Calculated properties

MS-B86bl predicts that a neutral tungsten antisite on the titanium site (W_Ti) in orthorhombic TiWB2 in Amm2 (28-atom cell, from the pure elements) (remark: doubtful: it includes the strain energy of another functional's geometry) has a formation energy E_f of 1.40 eV.